First-principles data

Formula	Case	Functional	Remark	Titanium 2p3/2 core-electron binding energy shift (ΔCEBE) from the same level in the substrate [eV]	Final-state contribution to the Ti 2p3/2 core-level shift relative to the substrate peak [eV]
TiO₂(101) (anatase, clean surface)	surface Ti atom (bonded to 5 O and H, and to C of the adsorbate; 0.7 Å below the adsorbate-free surface's top heavy atom) beside intact adsorbed AlEt3, coverage 0.86 per nm²	r2SCAN ΔSCF on r2SCAN+rVV10 geometries	its lab check passed, but had no case like this; at best metastable, as a reacted form is lower; less sure, as electrons probably drifted into a level that the hole pulls down; less sure for a transition metal in a compound	-0.33	-0.30